According to r²SCAN+SOC, ZrReS₄ (P6̄m2, hexagonal) (biaxial ε∥ = -1%, (0001) plane) has a DOS within ~0.2 eV of EF of 0.568 states/eV per atom.
According to DFT (r2SCAN), MnPtCoPd (P4mm, tetragonal) (cell parameters taken from MnFeCoPd) has a magnetic moment per atom of 1.66 μ_B/atom.
According to DFT (r2SCAN), Cd₄P₂Se (P6̄m2, hexagonal) has a crystallographic density Dx of 5.039 g/cc, an average nearest-neighbor distance of 2.513 Å, a cell length a of 4.468 Å, a unit cell dimension c of 11.26 Å and a mean P-site bond distance (CN = 4) of 2.545 Å.
At the GFN1-xTB (tight binding) level, zinc-blende germanium carbide (F4̄3m, cubic) (biaxial ε∥ = -2.25%, (110) plane) shows a volume of 12.0 Å³/atom.
At the DFT-LDA level, ordered Hf₀.₅Zr₀.₅NiSn (R3m, rhombohedral) (uniaxial strain ε = -1% along [0001]) shows a volume of 17.8 Å³/atom.
At the PET-OMAD-S (machine-learned potential) level, InAl₅N₆ (Cm, monoclinic) (under uniaxial strain of -1.5% in the [100] direction, other dimensions fixed) shows a strain energy of 2.615 meV/atom and a tension-positive uniaxial stress of -5.024 GPa.
According to DFT (PBE), Cs₂AgYCl₆ (P4/mmm, tetragonal) has an enthalpy of formation of -1.87 eV per atom.
At the DFT (PBE) level, thortveitite-type Mn2P2O7 (C2/m) shows a maximum spin magnetic moment on a single atom of 4.509 μ_B.
At the DFT (PBEsol) level, K₂AuAs (Cmcm, orthorhombic) (biaxial ε∥ = +1%, (001) plane) shows a me* of 0.27 m₀.
At the DFT-LDA level, ordered Na₀.₅K₁.₅S (Fd3̄m, cubic) shows a lowest zone-centre optic mode frequency (negative when imaginary) of -117.0 cm-1, an average high-frequency dielectric constant of 3.754, a mean long-wavelength refractive index of 1.937 and a ne − no of 0.000.
According to GW (G0W0 from PBE), ordered Sn₀.₅Si₀.₅C (R3m, rhombohedral) has a theoretical VBM–CBM gap of 1.58 eV.
At the DFT-LDA level, ordered PbZr₀.₅Ti₀.₅O₃ (P4mm, tetragonal) (biaxial ε∥ = +1.2%, (001) plane) shows a volume of 13.1 Å³/atom.
At the DFT (PBEsol) level, ordered Sc₀.₅In₀.₅N (P4/mmm, tetragonal) (remark: doubtful) shows a hole conductivity effective mass (directional harmonic mean) of 0.517 m₀.
At the LAK level, SrSnS₂ (Pmm2, orthorhombic) shows a me* of 0.19 m₀.
According to DFT (PBE), an atomically thin sheet of ordered HfSnS₁.₅Se₂.₅ (remark: doubtful) has an IP of 5.94 eV.
At the DFT (PBEsol) level, HfVSe4 (R-3m) (remark: doubtful) shows a DOS within ~0.2 eV of EF of 0.394 states/eV per atom and a spin polarization near the Fermi level of 57.39 %.